{"compound": "interstitial H in amorphous InGaZnO4", "system": "charge -1, with H bonded to Zn at 1.79 Å, In at 1.97 Å, and 2.63 Å from the nearest O", "method": "r2SCAN meta-GGA", "remark": "a learned potential made the glass; this method's wavenumbers just missed their lab check", "highest harmonic wavenumber of H [cm-1]": 1336, "Bader charge of H [e]": -0.48}